InGaZnO$_{4}$ in the amorphous phase, O atom (bonded to 1 Ga and 2 Zn; 3.39 Å from the defect) at an O vacancy holding two H (charge +2; as one H on metal and a hydroxyl; the missing O was bonded to 1 Ga and 3 Zn; nearest metals Zn at 1.8 Å, Zn at 1.9 Å, Zn at 2.7 Å, Ga at 3.1 Å and In at 3.4 Å) / r²SCAN (remark: such values missed their lab check; a learned potential made the glass) / ¹⁷O QCC (C_Q): 3.68 MHz / EFG asymmetry parameter η: 0.49
amorphous indium gallium zinc oxide with an atomic ratio of In:Ga:Zn = 3:1:2, O atom (bonded to 3 In and 1 Zn at 1.88 to 2.28 Å), quenched structure 6, no defects / r2SCAN with semicore states (remark: such values missed their lab check; a learned potential made the glass) / ¹⁷O QCC (C_Q): -2.83 MHz
amorphous In-Ga-Zn oxide (In:Ga:Zn = 1:2:1), O atom (of a hydroxyl; neighbours Zn at 1.99 Å (which has 4 O), Zn at 2.02 Å (4 O), Zn at 2.14 Å (4 O); H at 0.966 Å; 0.97 Å from the defect) at interstitial H (charge -1; as a hydroxyl; nearest metals Zn at 2.5 Å, Zn at 2.5 Å, Zn at 2.5 Å, Ga at 3.2 Å and Ga at 3.2 Å) / r²SCAN (remark: such values missed their lab check; a learned potential made the glass; metals trap two of the electrons, and in HSE06 such forms are almost never as stable as charge +1; includes a lasting rearrangement of the glass) / ¹⁷O QCC (C_Q): -6.43 MHz / EFG asymmetry parameter η: 0.22
amorphous indium gallium zinc oxide with an atomic ratio of In:Ga:Zn = 1:3:2, O atom (bonded to 2 In, 1 Ga and 1 Zn; 3.84 Å from the defect) at an O vacancy (charge +2; the missing O was bonded to 1 In, 1 Ga and 1 Zn; nearest metals Zn at 2.4 Å, In at 2.5 Å, Ga at 2.8 Å, Zn at 3.1 Å and Zn at 3.3 Å) / HSE06 on r2SCAN geometries (remark: such values missed their lab check; a learned potential made the glass) / ¹⁷O QCC (C_Q): 2.71 MHz
amorphous In-Ga-Zn oxide (In:Ga:Zn = 1:1:2), O atom (bonded to 1 In, 1 Ga and 1 Zn; 2.85 Å from the defect) at an O vacancy holding one H (charge -1; as H on metal; the missing O was bonded to 2 Ga and 1 Zn; nearest metals Ga at 1.6 Å, Zn at 2.0 Å, In at 3.0 Å, Zn at 3.2 Å and Zn at 3.4 Å) / HSE06 on r2SCAN geometries (remark: such values missed their lab check; a learned potential made the glass; it may ionize in a larger cell; metals trap two of the electrons, and in HSE06 such forms are almost never as stable as charge +1; includes a lasting rearrangement of the glass) / ¹⁷O QCC (C_Q): 5.84 MHz
amorphous indium gallium zinc oxide with an atomic ratio of In:Ga:Zn = 2:1:2, O atom (neighbours Ga at 1.84 Å (which has 4 O), Ga at 1.90 Å (3 O), In at 2.10 Å (5 O); 2.87 Å from the defect) at an O vacancy holding one H (charge -1; as H on metal; the missing O was bonded to 2 Ga and 1 Zn; nearest metals Zn at 1.7 Å, Ga at 1.8 Å, Ga at 2.6 Å, Zn at 2.9 Å and In at 3.2 Å) / HSE06 on r2SCAN geometries (remark: such values missed their lab check; a learned potential made the glass; it may ionize in a larger cell; metals trap two of the electrons, and in HSE06 such forms are almost never as stable as charge +1; includes a lasting rearrangement of the glass) / ¹⁷O QCC (C_Q): 6.51 MHz / EFG asymmetry parameter η: 0.36
indium zinc oxide (amorphous, 1 In per 1 Zn), O atom (bonded to 3 In and 1 Zn; 3.92 Å from the defect) at an O vacancy holding two H (charge +2; as one H on metal and a hydroxyl; the missing O was bonded to 4 In; nearest metals In at 2.0 Å, In at 2.1 Å, In at 2.4 Å, In at 2.6 Å and In at 3.5 Å) / HSE06 on r2SCAN geometries (remark: such values missed their lab check; a learned potential made the glass) / ¹⁷O QCC (C_Q): -1.89 MHz
amorphous indium gallium zinc oxide with an atomic ratio of In:Ga:Zn = 2:2:1, O atom (of a hydroxyl; neighbours Zn at 2.07 Å (which has 4 O), In at 2.22 Å (5 O), In at 2.32 Å (6 O); H at 0.969 Å; 0.97 Å from the defect) at interstitial H (charge -1; as a hydroxyl; nearest metals Zn at 2.4 Å, Zn at 2.5 Å, In at 2.8 Å, In at 2.9 Å and In at 2.9 Å) / r²SCAN (remark: such values missed their lab check; a learned potential made the glass; metals trap two of the electrons, and in HSE06 such forms are almost never as stable as charge +1; includes a lasting rearrangement of the glass) / ¹⁷O QCC (C_Q): -6.18 MHz / EFG asymmetry parameter η: 0.12
amorphous indium gallium zinc oxide with an atomic ratio of In:Ga:Zn = 2:3:1, O atom (bonded to 1 In, 1 Ga and 1 Zn; 2.90 Å from the defect) at an O vacancy holding one H (charge -1; as H on metal; the missing O was bonded to 1 In and 2 Ga; nearest metals Ga at 1.8 Å, Ga at 1.8 Å, In at 2.1 Å, Ga at 3.6 Å and Ga at 3.6 Å) / r²SCAN (remark: such values missed their lab check; a learned potential made the glass; it may ionize in a larger cell; metals trap two of the electrons, and in HSE06 such forms are almost never as stable as charge +1) / ¹⁷O QCC (C_Q): 3.73 MHz / EFG asymmetry parameter η: 0.58
amorphous indium gallium zinc oxide with an atomic ratio of In:Ga:Zn = 3:2:1, O atom (bonded to 1 In, 2 Ga and 1 Zn; 3.14 Å from the defect) at an O vacancy holding two H (charge +2; as one H on metal and a hydroxyl; the missing O was bonded to 2 In and 1 Zn; nearest metals In at 1.9 Å, Zn at 2.3 Å, In at 2.6 Å, Ga at 2.9 Å and Ga at 3.3 Å) / r²SCAN (remark: such values missed their lab check; a learned potential made the glass) / ¹⁷O QCC (C_Q): -2.65 MHz / EFG asymmetry parameter η: 0.88
amorphous indium gallium zinc oxide with an atomic ratio of In:Ga:Zn = 2:1:1, O atom (bonded to 2 In and 1 Ga; to 2 In and 2 Ga without the defect; 3.31 Å from the defect) at an O vacancy holding one H (charge -1; as H on metal; the missing O was bonded to 1 In, 1 Ga and 1 Zn; nearest metals Zn at 1.9 Å, In at 2.2 Å, Ga at 2.4 Å, Ga at 3.0 Å and Ga at 3.4 Å) / HSE06 on r2SCAN geometries (remark: such values missed their lab check; a learned potential made the glass; metals trap two of the electrons, and in HSE06 such forms are almost never as stable as charge +1; includes a lasting rearrangement of the glass) / ¹⁷O QCC (C_Q): 4.09 MHz
amorphous indium gallium zinc oxide with an atomic ratio of In:Ga:Zn = 3:1:1, O atom (bonded to 2 In, 1 Ga and 1 Zn at 1.92 to 2.21 Å), quenched structure 2, no defects / LAK on r2SCAN geometries (remark: such values missed their lab check; a learned potential made the glass) / ¹⁷O QCC (C_Q): -2.18 MHz
indium gallium oxide (amorphous, 2 In per 1 Ga), O atom (bonded to 2 In and 1 Ga at 1.81 to 2.13 Å), quenched structure 1, no defects / LAK on r2SCAN geometries (remark: such values missed their lab check; a learned potential made the glass) / ¹⁷O QCC (C_Q): 5.57 MHz
amorphous Ga-Zn oxide (Ga:Zn = 1:5), O atom (bonded to 4 Zn; 2.07 Å from the defect) at an O vacancy holding two H (charge +2; as one H on metal and a hydroxyl; the missing O was bonded to 4 Zn; nearest metals Zn at 2.1 Å, Zn at 2.2 Å, Zn at 2.3 Å, Zn at 2.8 Å and Zn at 3.7 Å) / r²SCAN (remark: such values missed their lab check; a learned potential made the glass) / ¹⁷O QCC (C_Q): -3.48 MHz / EFG asymmetry parameter η: 0.45
amorphous indium gallium zinc oxide with an atomic ratio of In:Ga:Zn = 1:1:4, O atom (bonded to 3 In and 1 Zn; 3.75 Å from the defect) at interstitial H (charge -1; as a hydroxyl; nearest metals Ga at 2.5 Å, In at 2.5 Å, In at 2.6 Å, In at 2.7 Å and Zn at 2.8 Å) / HSE06 on r2SCAN geometries (remark: such values missed their lab check; a learned potential made the glass; it may ionize in a larger cell; metals trap two of the electrons, and in HSE06 such forms are almost never as stable as charge +1; includes a lasting rearrangement of the glass) / ¹⁷O QCC (C_Q): -2.15 MHz
amorphous indium gallium zinc oxide with an atomic ratio of In:Ga:Zn = 4:1:1, O atom (bonded to 2 In and 1 Ga; 1.66 Å from the defect) at interstitial H (charge +1; as a hydroxyl; nearest metals In at 2.7 Å, Ga at 2.7 Å, In at 2.7 Å, In at 2.8 Å and In at 2.9 Å) / r²SCAN (remark: such values missed their lab check; a learned potential made the glass) / ¹⁷O QCC (C_Q): 2.84 MHz / EFG asymmetry parameter η: 0.89